Computed values

formula; symmetry; system; functional; remark; result
Ti3In2; -; (10-11) surface slab, ~8 Å thick ({411} of the parent cubic lattice); r2SCAN; doubtful; work function 4.20 eV
SrPtCuZn; R3m; Hg substituting for Zn, 1 in 8; SevenNet-l3i5 (machine-learned potential); -; ΔE_sub 0.64 eV
monoclinic Mg2ZrTiN4; P2/m; neutral Zr-site vacancy (V_Zr), 48 atoms per supercell; PBEsol+SOC; -; "total magnetization of the cell 1.953 Bohr magnetons; highest spin moment of any atom 0.301 Bohr magnetons; magnitude of the largest atomic orbital magnetic moment 0.000 Bohr magnetons"
trigonal HgB2C8N8; P-3m1; free-standing 2D crystal, 2 ML; HSE12+SOC; -; EA 4.36 eV
monoclinic MgZn3O4; C2/m; Ni incorporated on the Zn sublattice (Ni_Zn) (site 2 of 2), 8.33% Ni doping; r2SCAN; -; "length of lattice vector a 10.99 Å; unit cell dimension b 6.548 Å; unit-cell edge length c 5.493 Å; average distance from the impurity site to the 4 nearest atoms 1.972 Å; relative change in mean atomic volume -0.291 %"
MoReS4; Cm; sheet, 1 layer; HSE03; -; ionisation energy 5.11 eV
Ag2AuIn; P3m1; (11-20) surface, 7.5 Å film; WC; doubtful; N(E) within ~0.2 eV of EF 0.259 states/eV per atom
trigonal Ba2H3I; P-3m1; neutral Ba-site vacancy (V_Ba), 24 atoms per supercell; HSE06; -; "calculated maximum bandgap in the neighbourhood of the Fermi energy 3.692 eV; calculated E_gap (HOMO-LUMO) 3.692 eV"
orthorhombic Mg2Y3Au3Zn; Amm2; -; r2SCAN; -; N(E) within ~0.2 eV of EF 0.677 states/eV per atom
orthorhombic MgTa2Se4; Pnnm; -; PET-MAD-S 1.6+D3(BJ) (machine-learned potential); -; formation energy per atom -1.07 eV atom⁻¹
tetragonal SrAg2GaGe; I4mm; -; HSE06; -; N(E) within ~0.2 eV of EF 0.322 states/eV per atom
tetragonal Ti2IrPtCu2Al2; P-4m2; Si incorporated on the Al sublattice (Si_Al), 1-in-8 replacement; PET-MAD-S 1.6 (machine-learned potential); -; ΔE_sub 0.54 eV
K2BaThS4; P2/m; -; DD-r2SCANH; -; "calculated maximum bandgap in the neighbourhood of the Fermi energy 4.146 eV; calculated E_gap (HOMO-LUMO) 4.146 eV"
tetragonal Ba2Au; I41/amd; Pt incorporated on the Au sublattice (Pt_Au), 1-in-8 replacement; HSE06; -; N(E) within ~0.4 eV of EF 0.686 states/eV per atom
orthorhombic MnAl6; -; Li incorporated on the Mn sublattice (Li_Mn), 1-in-4 replacement; PET-OMat-S (machine-learned potential); -; ΔE_sub 1.60 eV
monoclinic Cd2HgSeTe2; Cm; -; r2SCAN; -; "length of lattice vector a 15.06 Å; unit cell dimension b 4.552 Å; unit-cell edge length c 6.404 Å"
orthorhombic W3Mo2; Fmmm; -; r2SCAN; -; average volume per atom 15.9 Å³ per atom
Ti3Ni3GeSi2; -; (10-10) film, about 10 Å thick (on the ordered crystal's own axes), with Pb for the outermost Si; HISS; -; N(E) within ~0.2 eV of EF 0.433 states/eV per atom
orthorhombic La2Ni4AsPN2; Amm2; -; r2SCAN; -; average volume per atom 14.1 Å³ per atom
monoclinic Mn2Ni4Zn3; C2/m; -; PBEsol; -; minimum interatomic distance 2.470 Å
trigonal Pd2Ge; P31m; Pb incorporated on the Ge sublattice (Pb_Ge) (site 1 of 2), 1-in-9 replacement; r2SCAN; -; N(E) within ~0.4 eV of EF 0.231 states/eV per atom
orthorhombic TiPt(001) slab; Pnma; 10.9 Å thick film; TM; doubtful: it includes the strain energy of another functional's geometry; E_surf 2.47 J/m2
La9ScSn2; P4/mmm; neutral Sn vacancy, 24-atom cell; r2SCAN; -; N(E) within ~0.4 eV of EF 1.388 states/eV per atom
Ga4As3Bi; P-43m; Sb substituting for Bi, 1 in 4; HSE06; doubtful: it includes the strain energy of another functional's geometry; ΔE_sub -0.64 eV